| crystal | space group | case | method | remark | result |
|---|---|---|---|---|---|
| RuNi₃Si₂ | Pmc2₁ | - | r2SCAN meta-GGA | - | bulk modulus B_0 234 GPa |
| scheelite-type ZnCaF₄ | - | - | r2SCAN+rVV10 | with a line 91% as strong at 292 cm⁻¹ | strongest IR peak position 422 1/cm |
| Cs₃OBr | P6₃/mmc | - | the study of doping limits (r2SCAN+rVV10, against HSE06's band edges) | - | n-type doping limit below the conduction band minimum -0.51 eV; p-type doping limit above the VBM 0.48 eV |
| Y2Si3O3N4 | P-421m | - | r2SCAN+U ΔSCF, scaled to measurement | - | estimated energy of the first Ce³⁺ 4f–5d absorption band 2.82 eV |
| Re2RhPt8 | C2/m | interstitial F | r2SCAN meta-GGA | - | interstitial fluorine binding energy -2.16 eV; partial atomic volume of a single added F atom 15.7 Å^3; Δμ_tot of the cell upon incorporation of a single F atom 0.00 μB |
| Sn₁₆Zn₁₅WAs₂₄N₈ | P1 | - | r2SCAN meta-GGA | - | net magnetic moment μ 0.0 μ_B/atom |
| Li₃SbS₄ | Pmn2₁ | - | derived from HSE06, and from the study of self-trapping (r2SCAN, with the carrier's self-interaction removed), with any spin-orbit correction | - | calculated conduction band minimum relative to the small hole polaron level, with any spin-orbit correction to E_g 2.10 eV |
| SnInAgS₄ | Imma | - | DD-r2SCANH with spin-orbit coupling | - | calculated band gap 1.6 eV |
| Hf4O | Cmce | (110) surface | r2SCAN+rVV10 | - | WF 3.8 eV |
| Pd₁₀Mg₂H | Cmm2 | - | r2SCAN meta-GGA | - | calculated band gap 0.0 eV |
| Pt₃Ba₄O₉ | P1 | - | r2SCAN+rVV10 | - | G 44 GPa; Young's modulus of elasticity 116 GPa |
| Zn₃LaGe(112) surface | I4mm | - | r2SCAN meta-GGA | - | surface energy per unit area 1.1 J m⁻² |
| AgGeSiP₃(010) surface | Cc | slab: large | the study of adsorption in HSE06+D4 (starting from r2SCAN's structures) | - | adsorption energy E_ads of CO calculated using HSE06 with the D4 dispersion correction -0.44 eV |
| Y₃GdTe₄I₄ | Cmm2 | - | r2SCAN meta-GGA | the magnetic order is undecided | maximum atomic magnetic moment μ_max 7.02 μB; saturation magnetisation μ_0M_s 0.17 T; E(lowest non-FM order) − E(FM) 0.0 meV per magnetic atom |
| PbAgCa | P6̄m2 | - | r2SCAN meta-GGA | - | net magnetic moment μ 0.0 μ_B/atom |
| V₆Cu₇O₁₉(010) surface | P1̄ | - | r2SCAN+U+rVV10 | - | surface energy per unit area 0.8 J m⁻² |
| La6WO12 | R-3 | - | HSE06 hybrid DFT | - | calculated smallest direct gap 4.60 eV |
| CdSr₄O₅ | I4/m | - | PBE0 | - | calculated smallest direct gap 4.61 eV; volumetric mass density 5.56 g/cm^3; E_hull (compound itself excluded from the hull) 16 meV atom⁻¹ |
| C₃O₂S₂F₄ | P2₁/c | - | a fit to the RPA's screening (on r2SCAN's bands) | - | range-separation parameter 1.33 Å⁻¹ |
| BiAuBa₂(111) surface | Fm3̄m | - | r2SCAN meta-GGA | - | ionization potential 2.9 eV |
| HfBa₆O₈ | Fm3̄m | - | r2SCAN meta-GGA | - | ε_STH − ε_VBM 1.57 eV; hole self-trapping energy 0.533 eV |
| γ-brass Zn₈Au₅(211) surface | - | - | r2SCAN meta-GGA | perhaps lowered by a distortion | surface energy per unit area 1.0 J m⁻² |
| Sc2CoAgSn2 | Pmc21 | (010) surface | r2SCAN+rVV10 | - | WF 3.7 eV |
| ReK₂F₈ | Pnma | - | r2SCAN+rVV10 | the magnetic order is undecided | net magnetic moment μ 0.1 μ_B/atom |